Calculated properties

## MgNiSi<sub>2</sub> (P2<sub>1</sub>/m)
r2SCAN results
plasma energy: 5.4 eV
root mean square Fermi speed: 0.77 ×10⁶ m/s
coupling weighted logarithmic mean phonon energy: 22 meV
coupling weighted root mean square phonon energy: 29 meV
lambda times mean square phonon energy: 290 meV²
phonon energy below which half of lambda lies: 22 meV

## RbSm(CO<sub>3</sub>)<sub>2</sub> (C2/c)
r2SCAN results
nearest neighbours (C–O): 1.27 Å
nearest neighbours (Sm–O): 2.35 Å
nearest neighbours (Rb–O): 2.88 Å

## Rb<sub>2</sub>Sn<sub>2</sub>O<sub>3</sub> (R-3m), mobile holes (h⁺)
HSE06 + spin-orbit coupling results
Seebeck coefficient at 900 K (doping 1e+18 per cm³): 472 μV/K
Seebeck coefficient at 900 K (doping 1e+19 per cm³): 278 μV/K
Seebeck coefficient at 900 K (doping 1e+20 per cm³): 116 μV/K

## Co<sub>3</sub>VSe<sub>2</sub>S<sub>2</sub> (Cmm2)
r2SCAN and HSE06 results
strongest infrared line: 424 cm-1
strongest infrared line's intensity: 64.8 km/mol
total infrared intensity: 277 km/mol
highest polar longitudinal frequency: 426 cm-1

## MgZr<sub>4</sub>N<sub>5</sub> (I4/m)
r2SCAN results
volume: 11.8 Å³ per atom

## Mg<sub>4</sub>Te<sub>3</sub>Se (R3m)
r2SCAN and r2SCAN+rVV10 results
electronic permittivity: 4.83
ionic permittivity: 2.36
refractive index: 2.20
birefringence: 0.002
reflectance below the gap: 0.140
electronic polarisability: 33.7 Å³ per formula unit

## langasite-type La<sub>3</sub>Ga<sub>5</sub>ZrO<sub>14</sub>, conduction electrons
HSE06 + spin-orbit coupling results
highest power factor over relaxation time (300 K): 2.7 ×10¹⁰ W/(m K² s)
highest power factor over relaxation time (600 K): 7.5 ×10¹⁰ W/(m K² s)
highest power factor over relaxation time (900 K): 13 ×10¹⁰ W/(m K² s)

## BaMg2Bi2 (P-3m1)
r2SCAN+rVV10 results
rms displacement along one axis at 298 K (Ba): 0.110 Å
rms displacement along one axis at 298 K (Mg): 0.119 Å
rms displacement along one axis at 298 K (Bi): 0.103 Å

## phenacite-type lithium orthomolybdate, conduction electrons
HSE06 + spin-orbit coupling results
remark: The electrons are so heavy that they may hop rather than move in bands, which the calculation assumes
highest power factor over relaxation time (300 K): 1.9 ×10¹⁰ W/(m K² s)
highest power factor over relaxation time (600 K): 2.2 ×10¹⁰ W/(m K² s)
highest power factor over relaxation time (900 K): 2.0 ×10¹⁰ W/(m K² s)

## Tl<sub>3</sub>SbS<sub>3</sub> (R3m), mobile holes (h⁺)
HSE06 + spin-orbit coupling results
highest power factor over relaxation time (with a coefficient of at least 100 microvolt per K, 300 K): 8.5 ×10¹⁰ W/(m K² s)

## TiSe5 (Cmcm), at 300 K
r2SCAN+rVV10 results
median speed (heat carriers along the worst direction): 1.8 km/s
median lifetime (heat carriers along the worst direction): 38 ps

## AgMgGaSe<sub>3</sub> (Cm)
r2SCAN+rVV10 and r2SCAN results
elastic constant (C11): 86.8 GPa
elastic constant (C12): 34.8 GPa
elastic constant (C13): 46.5 GPa
elastic constant (C22): 79.9 GPa
elastic constant (C23): 45.1 GPa
elastic constant (C33): 86.2 GPa